DFT results

Crystal; Case; Functional; Remark; Result
amorphous InGaZnO_x (In/Ga/Zn molar ratio 2/1/3); In atom (bonded to 5 O at 2.05 to 2.18 Å), quenched, defect-free, sample ID 7; HSE06 on r²SCAN geometries; "such values missed their lab check, which had only other elements; a learned potential made the glass"; quadrupole coupling C_Q of ¹¹⁵In 167 MHz
clean Ru(0001) surface; "surface Ru atom (bonded to 9 Ru, and to 2 C and Ru of the adsorbate; 0.1 Å above the adsorbate-free surface's top heavy atom) beside intact adsorbed (benzene)(1,3-cyclohexadiene)ruthenium, surface coverage 0.99 nm⁻²"; r²SCAN ΔSCF on r²SCAN+rVV10 geometries; "its lab check passed, but had no case like this; partly dissociated, with a bond stretched by over 18%"; "core-level Ru 3d5/2 binding-energy shift (relative to the substrate's own line) -0.34 eV; initial-state part of the Ru 3d5/2 shift (relative to the substrate's own line) -0.31 eV; final-state (screening) part of the Ru 3d5/2 shift (relative to the substrate's own line) -0.03 eV"
otherwise H-passivated diamond(001)-2×1; "reaction BH2* → BH* + H* (decomposition of an adsorbed fragment; the group's H moves to a surface C atom that is bonded to its site) at the two atoms of one dimer (C-BH2 and bare C), surface cell area 1.01 nm²"; transition-state theory on HSE06-D3(BJ)//r²SCAN+rVV10; "r2SCAN+rVV10 missed its lab check on barriers; the surface rearranged as it relaxed"; "log10 of the rate constant of crossing the barrier in s⁻¹ (700 °C) 8.1; log10 of the rate constant of crossing the barrier in s⁻¹ (900 °C) 9.0; log10 of the rate constant of crossing the barrier in s⁻¹ (1100 °C) 9.7"
hydroxylated (-111) surface of monoclinic HfO2 with 2.3 terminal OH/nm² and 2.3 bridging OH/nm²; band of the antisymmetric C-H stretch of CH3 bonded to S (2 modes per cell) at the reacting site after the step OH* + MeSO3H → O3SMe* + H2O, 1.3 nm² supercell; rev-vdW-DF2; "not checked against measurements; the product may have lower forms"; infrared intensity (per cell, field normal to the surface) 0.0 km/mol